Computed values

Within spin-polarized r2SCAN+rVV10 on geometries relaxed without spin, a shorted capacitor of polar (Pca21) ZrO2 (001) between O-ended RuO2(100) electrodes (8 cation planes thick, rutile RuO2 strained to fit the film, abrupt single-domain model, polarization counted from cubic fluorite, polarized from bottom to top, with one O moved from the film's outermost layer into the electrode at the top interface, one per 80 Å², neutral cell) (remark: the same calculation in r2SCAN+rVV10 missed its lab check; an electrode reconstructed; an energy is sensitive to spin; the film's middle turned into the tetragonal phase) is found to have an O transfer energy from the film into the electrode of 4.87 eV.

Within PBEsol on r2SCAN+rVV10 geometries, a shorted metal-ferroelectric-metal structure of Pca2_1 Hf0.5Zr0.5O2(001) with Cu(111) as top and bottom electrodes (8 cation planes thick, ordered alloy, fcc Cu strained to fit the film, abrupt single-domain model, polarization counted from cubic fluorite, polarized from bottom to top, with one O moved from the film's outermost layer into the electrode at the top interface, one per 79 Å², neutral cell) (remark: the same calculation in r2SCAN+rVV10 missed its lab check) is found to have an O transfer energy from the film into the electrode of 3.70 eV.

Within RPBE on r2SCAN+rVV10 geometries, a ferroelectric o-phase (Pca21) Hf0.5Zr0.5O2 (001) layer between two grounded Hf-terminated HfN (111) contacts (8 cation planes thick, ordered alloy, rock-salt HfN strained to fit the film, abrupt single-domain model, polarization counted from cubic fluorite, polarized from bottom to top, with one O moved from the film's outermost layer into the electrode at the bottom interface, one per 79 Å², neutral cell) (remark: the same calculation in r2SCAN+rVV10 missed its lab check; the electrode is strained by up to 5.3%; the film became distorted at an interface) is found to have an O transfer energy from the film into the electrode of 6.81 eV.

Within r2SCAN+rVV10, a ferroelectric o-phase (Pca21) HfO2 (001) layer between two grounded Ti-terminated TiN (111) contacts (8 cation planes thick, rock-salt TiN strained to fit the film, abrupt single-domain model, polarization counted from cubic fluorite, polarized from bottom to top, with one O moved from the film's outermost layer into the electrode at the bottom interface, one per 79 Å², neutral cell) (remark: this method missed its lab check; an electrode reconstructed; the defect may be spread over several sites; includes a slide or shear of the stack) is found to have an O transfer energy from the film into the electrode of 0.62 eV.

a shorted ZrO2-based FeCAP (Pca21 phase, (001) orientation) with CoSi2(001) electrodes terminated by cobalt (8 cation planes thick, fluorite-type CoSi2 strained to fit the film, abrupt single-domain model, polarization counted from cubic fluorite, polarized from bottom to top, with one O moved from the film's outermost layer into the electrode at the bottom interface, one per 53 Å², neutral cell) was studied in PBEsol with a finer k-mesh on r2SCAN+rVV10 geometries (remark: the same calculation in r2SCAN+rVV10 missed its lab check), where its O transfer energy from the film into the electrode equals 2.36 eV.

a ferroelectric o-phase (Pca21) Hf0.5Zr0.5O2 (001) layer between two grounded V-terminated VN (111) contacts (8 cation planes thick, ordered alloy, rock-salt VN strained to fit the film, abrupt single-domain model, polarization counted from cubic fluorite, polarized from bottom to top, with one O moved from the film's outermost layer into the electrode at the top interface, one per 79 Å², neutral cell) was studied in spin-polarized r2SCAN+rVV10 on geometries relaxed without spin (remark: the same calculation in r2SCAN+rVV10 missed its lab check; an electrode reconstructed; the vacancy moved or changed its form; the defect may be spread over several sites; includes a change in the film far from the defect), where its O transfer energy from the film into the electrode equals 1.36 eV.

a ferroelectric o-phase (Pca21) Hf0.5Zr0.5O2 (001) layer between two grounded Ta-terminated TaC (111) contacts (8 cation planes thick, ordered alloy, rock-salt TaC strained to fit the film, abrupt single-domain model, polarization counted from cubic fluorite, polarized from bottom to top, with one O moved from the film's outermost layer into the electrode at the top interface, one per 79 Å², neutral cell) was studied in RPBE on r2SCAN+rVV10 geometries (remark: the same calculation in r2SCAN+rVV10 missed its lab check; an electrode reconstructed; the defect may be spread over several sites), where its O transfer energy from the film into the electrode equals 2.62 eV.